With HSE, we obtain for tetragonal (P42/nmc) Hf0.5Zr0.5O2 with Nd on 18.8% of the cation sites and compensating vacancies on 4.69% of the O sites (stress-free, one quasi-random Hf13Zr13Nd6O61 cell) (remark: the same calculation in r2SCAN+rVV10 missed its lab check; the tetragonal cell is distorted, and is tetragonal only on average; the cell is held, and may deform if free; nearer to cubic than to tetragonal) an εr^S (static, mean) of 29.7, a lowest principal low-frequency permittivity at constant strain, electronic plus ionic of 26.3, a second-largest principal static permittivity at constant strain of 30.5 and a highest principal static k value at fixed strain of 32.2.
With scalar-relativistic r2SCAN, we obtain for a single gas-phase pair of neutral Li and Ni atoms (lowest electronic state found, spin-unrestricted) an expectation value of S² at a separation of 0.3 Å of 0.75, an expectation value of S² at a separation of 0.35 Å of 0.75, an expectation value of S² at a separation of 0.4 Å of 0.75, an expectation value of S² at a separation of 0.45 Å of 0.75, an expectation value of S² at a separation of 0.5 Å of 0.75 and an expectation value of S² at a separation of 0.6 Å of 0.75.
Calculations on a Zn atom (bonded to 4 O; 3.88 Å from the defect) (the higher in coupling of 2 such) at an O vacancy (charge 0; the missing O was bonded to 1 In and 3 Zn; nearest metals Zn at 1.4 Å, Zn at 1.8 Å, In at 2.0 Å, Zn at 2.5 Å and Zn at 3.1 Å) in amorphous In-Zn-O with In:Zn = 1:3 with r²SCAN (remark: such values missed their lab check; a learned potential made the glass; the structure isn't a minimum in HSE06) yield a C_Q (e²qQ/h) of ⁶⁷Zn of 12.8 MHz and a ηQ of 0.42.
Calculations on the reaction [C6H6N]* + WF6 → F* + [C6H6N]WF5 at a full inhibitor layer of aniline (bound by aniline → C6H6N* + ½ H2; 4.5 per nm²) on bare TiN(100) slab (1.78 nm² cell) with rev-vdW-DF2//r2SCAN+rVV10 (remark: not checked against measurements; in the adsorbed product the ligand only bridges to the surface; other bonds change too) yield a final-state energy with products adsorbed, relative to reactants at infinite separation of -0.27 eV.
With DD-PBE0, we obtain for interstitial oxygen in amorphous InGaZnO4 quenched at 3 K/ps (at a site where it rests at charge 0 as a peroxide ion, with O bonded to Ga at 1.98 Å, In at 2.39 Å, In at 2.48 Å, and O bonded to Zn at 2.09 Å, Zn at 2.12 Å, Ga at 2.13 Å, Fermi level at the conduction band minimum, against ½O2) (remark: a learned potential made the glass; not checked against measurements, and a related check on crystals missed; one site in one model; includes a lasting rearrangement of the glass) a ΔEf (charge -2) of -1.43 eV.
Calculations on an In atom (with a share of the trapped electrons; neighbours O at 2.12, 2.35 and 2.44 Å; nearest metal Zn at 2.85 Å; 2.89 Å from the defect) at interstitial H (charge -1; as a hydroxyl; nearest metals Zn at 2.3 Å, Zn at 2.5 Å, Zn at 2.6 Å, In at 2.9 Å and Zn at 2.9 Å) in amorphous multicomponent oxide with In, Ga and Zn cations in a mole ratio of 1:1:2 with r2SCAN ΔSCF (remark: not checked against measurements; a learned potential made the glass; it may ionize in a larger cell; metals trap two of the electrons, and in HSE06 such forms are almost never as stable as charge +1; includes a lasting rearrangement of the glass; without the cell's charged background, about 0.2 eV higher per unit of positive charge) yield a ΔBE(In 3d) relative to the In mean in the defect-free film of -0.59 eV.
With rev-vdW-DF2, we obtain for Al(EtCp)(CH3)2 adsorbed on Al/Ni-terminated NiAl(110) (remark: this method missed its lab check) an adsorption energy E_ads (negative = bound) of -1.24 eV and a formation energy referenced to solid Al and gas-phase CH4 and H2 of 6.96 eV.
Calculations on the reaction Mo(MeCp)(CO)2(NO) → O* + C8H7MoNO2* (Mo(MeCp)(CO)2(NO) = dicarbonyl(methylcyclopentadienyl)(nitrosyl)molybdenum) at a full inhibitor layer of (dimethylamino)trimethylsilane (bound by SiMe3(NMe2) → SiC5H14N* + ½ H2; 2.0 per nm²), less one molecule per cell, on clean Mo(110) surface (1.54 nm² cell, gas at 10 Pa) with transition-state theory on r2SCAN+rVV10 (remark: not checked against measurements; an unconfirmed saddle; with estimated vibrations) yield a log10 of net reaction events per site per second at 150 °C, disregarding competing reactions of 4.2, a log10 of net reaction events per site per second at 250 °C, disregarding competing reactions of 4.2 and a log10 of net reaction events per site per second at 350 °C, disregarding competing reactions of 4.1.
With r2SCAN+rVV10, we obtain for polar orthorhombic (Pca21) Hf0.5Zr0.5O2 with La on 12.5% of the cation sites and Ta on 12.5% of the cation sites (stress-free, one quasi-random Hf12Zr12La4Ta4O64 cell) (remark: the polar phase is strongly distorted) an εr^S (static, mean) of 38.3, a static dielectric tensor component ε11 at fixed strain, with 1 along the long axis a of 23.1, an ε22(0), electronic plus ionic, at fixed strain of 36.5 and a static relative permittivity εr along the polar c-axis at constant strain of 55.4.
With r2SCAN + T-matrix and Boltzmann transport, we obtain for a vanadium-for-C substitution in 4H-silicon carbide (P6_3mc) (4H polytype, quasi-cubic (k) C site, charge +3, V relaxed off the site, like an interstitial beside a vacancy, no free-carrier scattering, 1e20 defects/cm³) (remark: this method missed its lab check on dopants that give free carriers) an average phonon-defect relaxation rate 1/τ at 2 THz, mass mismatch only of 0.15 ns⁻¹, an average phonon-defect relaxation rate 1/τ at 3 THz, mass mismatch only of 0.87 ns⁻¹, an average phonon-defect relaxation rate 1/τ at 4 THz, mass mismatch only of 3.5 ns⁻¹, an average phonon-defect relaxation rate 1/τ at 6 THz, mass mismatch only of 40 ns⁻¹, an average phonon-defect relaxation rate 1/τ at 8 THz, mass mismatch only of 110 ns⁻¹ and an average phonon-defect relaxation rate 1/τ at 12 THz, mass mismatch only of 45 ns⁻¹.
With HSE06 on r2SCAN geometries, we obtain for an O atom (bonded to 2 In and 2 Zn; 2.48 Å from the defect) at an O vacancy holding one H (charge +1; as H on metal; the missing O was bonded to 3 In and 1 Zn; nearest metals In at 2.1 Å, In at 2.3 Å, Zn at 2.4 Å, In at 2.7 Å and Zn at 3.1 Å) in amorphous multicomponent oxide with In, Ga and Zn cations in a mole ratio of 4:2:3 (remark: such values missed their lab check; a learned potential made the glass) a ¹⁷O quadrupole coupling constant (C_Q) of 4.05 MHz.
Calculations on complex of one Al atom on an Y site and one Y vacancy in Al2Y (Fd-3m) with r²SCAN (remark: this method missed its lab check on diffusion in compounds) yield a migration energy ΔEm of 1.56 eV and a diffusion activation energy Q, E_f + Em, stoichiometric composition at 300 °C of 5.09 eV.
With PBEsol ΔSCF on HSE06 geometries, we obtain for an Al atom (bonded to 5 O at 1.73 to 1.91 Å; 4.3 Å into the amorphous Al2O3 from the interface) in a stack of amorphous Al2O3 on an amorphous SiO2 substrate (remark: atoms' shifts narrowly missed their lab check; one small model of the interface; the frozen core made Al's shifts 12% off in test molecules) an Al 2p chemical shift from the average binding energy in the bulk-like region of the amorphous Al2O3 of -0.30 eV, an initial-state ΔBE(Al 2p) vs. mean line in the a-Al2O3 interior of -0.29 eV and an Al 2p binding-energy shift due to final-state effects (reference: average line inside the amorphous Al2O3 film) of -0.01 eV.
Calculations on wz-Al0.67Sc0.33N with a cation-site Y concentration of 8.33% ((0001) film at +3% biaxial strain, one quasi-random Al28Sc16Y4N48 cell, lowest unconstrained path found for polarization reversal in 48 formula units) with DFT-LDA (remark: not checked against measurements) yield a polarization reversal barrier of 23.0 meV per formula unit.
With HSE06-D3//r2SCAN+rVV10, we obtain for N2H4 adsorbate on an unpassivated Si0.5Ge0.5(100) substrate, p(2×2) buckled-dimer reconstruction (coverage 0.82 per nm², intact) (remark: the same calculation in r2SCAN+rVV10 missed its lab check; one random arrangement of the alloy) an adsorption energy (negative if bound) of -1.80 eV.
With B2GP-PLYP-D3(BJ)//ωB97X-D3(BJ), we obtain for the gas-phase dissociative ionization e⁻ + SiMe3(StBu) → SiMe3 + StBu⁺ (rearranged) + 2 e⁻ (remark: not checked against measurements) a minimum energy thermochemically required for the reaction at 0 K of 10.16 eV.
Calculations on Ba-doped, O-deficient anatase TiO2 (1 Ba_Ti + 1 V_O in 12 f.u.) (lowest arrangement found, stress-free, space group P1, the ideal anatase cell's axes a ≤ b, single domain at 0 K and fixed strain) with DFT-LDA (remark: the same calculation in r2SCAN+rVV10 missed its lab check; the anatase cell is partly reconstructed; the cell is polar, so this may be a frozen ferroelectric's response) yield a mean static relative permittivity of 35.5, a static dielectric constant along a of 39.1, a static permittivity in the b direction of 41.1 and a zero-frequency relative permittivity for E ∥ c of 26.4.
With HSE06 on r2SCAN geometries, we obtain for an O atom (bonded to 3 In and 1 Zn at 2.00 to 2.16 Å) in amorphous In-Ga-Zn oxide (In:Ga:Zn = 5:1:3) (defect-free, quenched sample 1) (remark: such values missed their lab check; a learned potential made the glass) a ¹⁷O quadrupole coupling constant (C_Q) of -1.47 MHz.
Calculations on an O atom (bonded to 2 Ga and 1 Zn; 3.77 Å from the defect) at interstitial H (charge -1; as H on metal; nearest metals Zn at 1.7 Å, Zn at 1.8 Å, Ga at 2.5 Å, Zn at 3.1 Å and Ga at 3.3 Å) in amorphous Ga-Zn-O with Ga:Zn = 1:1 with r²SCAN (remark: such values missed their lab check; a learned potential made the glass; usually not the lowest form at this charge) yield a ¹⁷O quadrupole coupling constant (C_Q) of 5.59 MHz and a ηQ of 0.44.
Calculations on a single gas-phase pair of neutral P and Fe atoms (lowest electronic state found, relative to the separate atoms) with scalar-relativistic CCSD(T) (remark: not checked against measurements) yield an E_int at R = 0.5 Å of 785.2 eV, an E_int at R = 0.6 Å of 455.6 eV, an E_int at R = 0.7 Å of 272.6 eV, an E_int at R = 0.8 Å of 158.8 eV, an E_int at R = 0.9 Å of 93.25 eV and an E_int at R = 1 Å of 56.30 eV.
With LAK with a full core hole on r2SCAN geometries, we obtain for an O atom (neighbours Ga at 1.83 Å (which has 4 O), Zn at 1.92 Å (4 O), In at 2.17 Å (5 O), In at 2.63 Å (6 O); 2.9 Å from the defect) at an O vacancy (charge +2; the missing O was bonded to 2 In and 1 Ga; nearest metals In at 2.3 Å, Ga at 2.4 Å, In at 2.4 Å, In at 2.7 Å and Ga at 3.5 Å) in amorphous In-Ga-Zn oxide (In:Ga:Zn = 2:1:1) (1 eV broadening, energy scale calibrated to ZnO's measured peak) (remark: such values missed their lab check; a learned potential made the glass; includes a lasting rearrangement of the glass) a rising-edge energy at 0.25 Mb in the O K-edge absorption spectrum of 531.90 eV, a centroid energy of the O K-edge absorption spectrum between 528 and 548 eV of 538.49 eV, an O K-edge XAS peak position (1st of 3 peaks) of 533.6 eV, an O K-edge NEXAFS peak energy (2nd peak out of 3) of 535.9 eV and an energy of the 3rd of 3 peaks in the O K-edge XAS spectrum of 542.3 eV.
With HSE, we obtain for a nearest-neighbor B_Si–B_Si pair in β-silicon nitride (charge -1, spin 1/2, about Cs symmetry, nucleus: B with 4 N at 1.56 to 1.73 Å, part of the defect, 1.73 Å from the atom with the most spin) (remark: in a test radical the isotropic part was over 25% off the all-electron value) an isotropic component of the boron-11 hyperfine interaction of -16.8 MHz and an A_dip(¹¹B) (A∥ = A_iso + 2A_dip) of 1.84 MHz.
Calculations on the gas-phase dissociative ionization e⁻ + Sb(vinyl)Cl2 → SbCl2⁺ + C2H3 + 2 e⁻ with r2SCAN-D4//ωB97X-D3(BJ) (remark: not checked against measurements) yield a minimum energy thermochemically required for the reaction at 0 K of 10.93 eV.
Calculations on a single gas-phase pair of neutral B and Hf atoms (lowest electronic state found, relative to the separate atoms) with scalar-relativistic ωB97M-V (remark: not checked against measurements; lacks spin-orbit coupling, which matters here) yield an E_int at R = 0.7 Å of 185.2 eV, an E_int at R = 0.8 Å of 109.8 eV, an E_int at R = 0.9 Å of 64.95 eV, an E_int at R = 1 Å of 38.61 eV, an E_int at R = 1.1 Å of 23.20 eV and an E_int at R = 1.2 Å of 13.96 eV.